DFT results

According to optB88-vdW, SrRh2Ga2 (Fddd) (remark: doubtful: it includes the strain energy of another functional's geometry) has a formation energy of -0.7 eV per atom. According to SevenNet-l3i5 (machine-learned potential), ZrIr2Si2 (I4/mmm) has a formation energy of -1.0 eV per atom. According to DFT (r2SCAN), NiPtOCl$_2$ (C2/c) has a formation energy of -0.6 eV per atom. At the DFT-PBEsol level, MgZn$_3$S$_2$Se$_2$ (R3m) shows a formation energy of -0.8 eV per atom. According to MACE-MPA-0 (machine-learned potential), KNaSrCaCl$_6$ (R3) has a formation energy of -2.3 eV per atom. According to r2SCAN-L, Cu2CdSnS3Se (Cm) (Cm order with 50% unlike pairs) (remark: doubtful: it includes the strain energy of another functional's geometry) has a formation energy of -0.4 eV per atom. According to AM05, CuAlS2 (R3m) has a formation energy of -0.6 eV per atom. According to optPBE-vdW, Mg$_5$Pt$_3$ (Cmmm) has a formation energy of -0.7 eV per atom. At the PET-OMat-S (machine-learned potential) level, Pt$_4$Ni$_3$PdAu$_4$Al$_4$ (I4mm) shows a formation energy of -0.5 eV per atom. At the DFT-PBEsol level, Pb$_3$AsO$_4$F$_3$ (P1) shows a formation energy of -1.7 eV per atom. At the DFT (r2SCAN) level, TaNbV$_2$Cr$_2$ (Imm2) shows a formation energy of -0.1 eV per atom. At the DFT (r2SCAN) level, GdRhGa (P-62m) shows a formation energy of -0.9 eV per atom. At the DFT (r2SCAN) level, BaLaFeSbO6 (Cm) shows a formation energy of -2.5 eV per atom. According to DFT-PBEsol, Be5STe4 (Imm2) has a formation energy of -0.5 eV per atom. According to MACE-MPA-0 (machine-learned potential), Sr$_2$GeS$_3$ (C2/c) has a formation energy of -1.5 eV per atom. According to DFT-PBEsol, LaPt5 (P6/mmm) has a formation energy of -0.7 eV per atom. According to SG4, CaPbTe$_2$ (P4/mmm) has a formation energy of -1.0 eV per atom. According to DFT-PBEsol, GaAl$_2$Bi$_3$ (P3m1) has a formation energy of 0.1 eV per atom. According to HSE06+D3(BJ), WMoS$_2$Se$_2$ (P3m1) (remark: doubtful: it includes the strain energy of another functional's geometry) has a formation energy of -0.8 eV per atom. According to AM05, Sc4RuAu2Ga (R-3m) (remark: doubtful: it includes the strain energy of another functional's geometry) has a formation energy of -0.7 eV per atom. At the DFT (LDA) level, Ge$_5$Se$_2$I$_6$ (C2/m) (remark: doubtful: it includes the strain energy of another functional's geometry) shows a formation energy of -0.5 eV per atom. At the TPSS level, MgLa2HfO6 (R-3) shows a formation energy of -3.4 eV per atom. According to DFT-PBEsol, Mg$_3$InTe$_4$ (Cmmm) has a formation energy of -0.7 eV per atom. At the DFT (LDA) level, YRu3AlSn (P6/mmm) shows a formation energy of -0.2 eV per atom. According to OFR2, Ti$_{15}$Al$_6$Bi$_2$As (Fmmm) (remark: doubtful: it includes the strain energy of another functional's geometry) has a formation energy of -0.3 eV per atom. At the DFT (r2SCAN) level, Ni$_4$S (P-42$_1$c) shows a formation energy of -0.1 eV per atom. According to DFT (LDA), Ba3SrCu2O6 (C2) (remark: doubtful: it includes the strain energy of another functional's geometry) has a formation energy of -2.4 eV per atom. According to SOGGA, HgPbZn$_8$Se$_6$Te$_4$ (C2) has a formation energy of -0.4 eV per atom. According to DFT-PBEsol, Ru$_2$CoNiAl$_4$ (Immm) has a formation energy of -0.7 eV per atom. According to DFT (r2SCAN), B2 FeRh (Pm-3m) has a formation energy of -0.2 eV per atom. At the DFT (r2SCAN) level, PS3F (Pc) (remark: doubtful: it includes the strain energy of another functional's geometry) shows a formation energy of -0.7 eV per atom. At the hybrid DFT (HSE06) level, SrZnO$_2$ (P4/mmm) (remark: doubtful: it includes the strain energy of another functional's geometry) shows a formation energy of -2.0 eV per atom.